Ba3Ga4 (Immm) by r²SCAN, intrinsic part, bands filled at 300 K (remark: without its moments) → spin Hall conductivity in r2SCAN with the spin along its own flow 139 ħ/e S/cm, spin Hall conductivity in r2SCAN 148 ħ/e S/cm